Calculated properties

LaO(O2) [Cmcm] by r²SCAN -> magnetic moment 0.00 μB per atom
ordered CdTe0.5Se0.5 [P3m1] by r²SCAN + SOC -> valence spin splitting 0.00 meV, conduction spin splitting 0.00 meV, conduction spin splitting coefficient α 0.16 eV Å
Ba2ScPt4Ga3 [P-4m2] by r²SCAN -> shear modulus 19.0 GPa, Young's modulus 52.9 GPa, Poisson ratio 0.39, density 10 g/cm³, hydrostatic bulk modulus 83.2 GPa, universal anisotropy index 2.8
Zr5Ir6In [Immm], 193Ir Mössbauer spectrum by r²SCAN -> mean isomer shift against Ir metal 0.86 mm/s